Simulation summary

Crystal; Space group; System; Method; Cutoff frequency for 50% of the phonon heat transport [cm^-1]; Cutoff frequency for 90% of the phonon heat transport [cm^-1]
PdMg2O4; Imma; at 600 K; r2SCAN; 89; 218